Computed values

Within HSE, tetragonal Sc<sub>3</sub>RuAg<sub>2</sub> intermetallic in P4/mmm (+1% [001] uniaxial strain) is found to have a lowest zone-centre optic mode frequency (negative when imaginary) of 76.56 cm⁻¹.
LiCuGa2Se4 in I-42m was studied in HSE, where its lowest zone-centre optic mode frequency (negative when imaginary) equals 72.17 cm⁻¹.
orthorhombic Pt<sub>5</sub>Pd intermetallic in Cmmm ([001]–[100] shear strain: +4.5%) was studied in GGA-PBEsol, where its lowest zone-centre optic mode frequency (negative when imaginary) equals 105.5 cm⁻¹.
Within PET-OMat-S+D3(BJ) (machine-learned potential), trigonal Sn<sub>2</sub>PtS<sub>3</sub>Se<sub>3</sub> in P3m1 (-1.2% [0001] uniaxial strain) is found to have a lowest zone-centre optic mode frequency (negative when imaginary) of 29.70 cm⁻¹.
orthorhombic cesium indium bromide CsIn<sub>3</sub>Br<sub>4</sub> in Cmmm was studied in GGA-PBEsol, where its lowest zone-centre optic mode frequency (negative when imaginary) equals -44.28 cm⁻¹, its ε<sub>∞</sub> (isotropic average) equals 5.103 and its mean long-wavelength refractive index equals 2.259.
Cs₂AgIrCl₆ in Fm3̄m, No. 225 was studied in GGA-PBEsol, where its lowest zone-centre optic mode frequency (negative when imaginary) equals 51.01 cm⁻¹.
Within PET-OMAD-S (machine-learned potential), hexagonal V<sub>2</sub>NSb in P6<sub>3</sub>/mmc is found to have a lowest zone-centre optic mode frequency (negative when imaginary) of 60.67 cm⁻¹.
Within r2SCAN+D3(BJ), trigonal Ga<sub>3</sub>Al<sub>3</sub>TeSe<sub>2</sub>S<sub>3</sub> in P31m (-2% (0001) biaxial strain) is found to have a lowest zone-centre optic mode frequency (negative when imaginary) of 65.88 cm⁻¹.
MoB in I41/amd (+1.6% biaxial strain in the (100) plane, other dimensions held) was studied in HSE, where its lowest zone-centre optic mode frequency (negative when imaginary) equals 156.8 cm⁻¹.
tetragonal MgCu<sub>2</sub>SiTe<sub>4</sub> in I-42m was studied in PET-OMat-S (machine-learned potential), where its lowest zone-centre optic mode frequency (negative when imaginary) equals 46.68 cm⁻¹.
Within GGA-PBEsol, orthorhombic strontium sulfide SrS<sub>3</sub> in Aea2 (at the lattice parameters of BaS<sub>3</sub>) is found to have a lowest zone-centre optic mode frequency (negative when imaginary) of 22.95 cm⁻¹.
cubic titanium ruthenium rhodium germanide TiRuRhGe in F-43m (at the lattice parameters of MnRuRhGe) was studied in MACE-MPA-0 (machine-learned potential), where its lowest zone-centre optic mode frequency (negative when imaginary) equals 187.9 cm⁻¹.
rhombohedral KMgZnBO<sub>3</sub>Br<sub>2</sub> in R3 was studied in r²SCAN, where its lowest zone-centre optic mode frequency (negative when imaginary) equals 34.71 cm⁻¹.
Within SevenNet-l3i5 (machine-learned potential), rhombohedral cobalt tin oxide CoSnO<sub>3</sub> in R-3 is found to have a lowest zone-centre optic mode frequency (negative when imaginary) of 102.6 cm⁻¹.
MgSnP2 in I-42d was studied in r2SCAN+D3(BJ)-ATM, where its lowest zone-centre optic mode frequency (negative when imaginary) equals 89.07 cm⁻¹, its ε<sub>∞</sub> (isotropic average) equals 8.075 and its mean long-wavelength refractive index equals 2.842.
Within HSE, tetragonal Ag<sub>2</sub>CoAl<sub>3</sub> intermetallic in P4/mmm is found to have a lowest zone-centre optic mode frequency (negative when imaginary) of 67.12 cm⁻¹.
Within GGA-PBEsol, BAl2PAs2 in Immm is found to have a lowest zone-centre optic mode frequency (negative when imaginary) of -472.8 cm⁻¹.
Within GGA-PBEsol, tetragonal ScZrRuCo intermetallic in P4mm (-1.2% (100) biaxial strain) is found to have a lowest zone-centre optic mode frequency (negative when imaginary) of 120.1 cm⁻¹.
Within r²SCAN, tetragonal barium indium oxide BaIn<sub>2</sub>O<sub>2</sub> in I4<sub>1</sub>/amd is found to have a lowest zone-centre optic mode frequency (negative when imaginary) of -296.1 cm⁻¹.
Within rigid-ion Morse (force field), MgAl2TiO6 in R3 (-3.6% uniaxial strain along [0001]) is found to have a lowest zone-centre optic mode frequency (negative when imaginary) of 242.3 cm⁻¹.
rhombohedral InGa<sub>2</sub>B<sub>2</sub>As<sub>5</sub> in R3m (at 3 GPa) was studied in GGA-PBEsol, where its lowest zone-centre optic mode frequency (negative when imaginary) equals 26.26 cm⁻¹.
Within PET-OMat-S (machine-learned potential), rhombohedral GaIn<sub>4</sub>As<sub>3</sub>P<sub>2</sub> in R3m (at 1 GPa) is found to have a lowest zone-centre optic mode frequency (negative when imaginary) of 33.15 cm⁻¹.
Within r²SCAN, LaCuSe2 in R-3m is found to have a lowest zone-centre optic mode frequency (negative when imaginary) of 57.96 cm⁻¹.
rhombohedral La<sub>4</sub>Mg<sub>3</sub>Ga intermetallic in R-3m was studied in r²SCAN, where its lowest zone-centre optic mode frequency (negative when imaginary) equals 61.10 cm⁻¹.
1T-GeI<sub>2</sub> (+1.5% (0001) biaxial strain, out-of-plane dimension fixed) was studied in r2SCAN+rVV10, where its lowest zone-centre optic mode frequency (negative when imaginary) equals 48.83 cm⁻¹.
alpha-Co in P6<sub>3</sub>/mmc was studied in GGA-PBEsol, where its lowest zone-centre optic mode frequency (negative when imaginary) equals 163.8 cm⁻¹.
Within PET-OMAD-S (machine-learned potential), orthorhombic Ag<sub>2</sub>HgGeS<sub>2</sub>Se<sub>2</sub> in Fmm2 is found to have a lowest zone-centre optic mode frequency (negative when imaginary) of 21.31 cm⁻¹.
Au2InO4 in I41/a was studied in r²SCAN, where its lowest zone-centre optic mode frequency (negative when imaginary) equals 19.63 cm⁻¹.
orthorhombic Li<sub>3</sub>TaSe<sub>2</sub>Te<sub>2</sub> in Cmm2 was studied in MACE-MPA-0 (machine-learned potential), where its lowest zone-centre optic mode frequency (negative when imaginary) equals 44.23 cm⁻¹.
tetragonal silver nickel vanadium sulfide AgNi<sub>2</sub>VS<sub>4</sub> in P-42m (+2.4% [110] uniaxial strain) was studied in r²SCAN, where its lowest zone-centre optic mode frequency (negative when imaginary) equals 56.16 cm⁻¹.
Within GGA-PBEsol, tetragonal lithium cadmium aluminum selenide LiCd<sub>2</sub>AlSe<sub>4</sub> in I-4 (at 2 GPa) is found to have a lowest zone-centre optic mode frequency (negative when imaginary) of 43.88 cm⁻¹, an ε<sub>∞</sub> (isotropic average) of 6.204, a mean long-wavelength refractive index of 2.491 and an optical anisotropy Δn (n<sub>e</sub> − n<sub>o</sub>) of -0.038.
Within r²SCAN, cubic CaYIr<sub>4</sub> intermetallic in F-43m is found to have a lowest zone-centre optic mode frequency (negative when imaginary) of 65.12 cm⁻¹.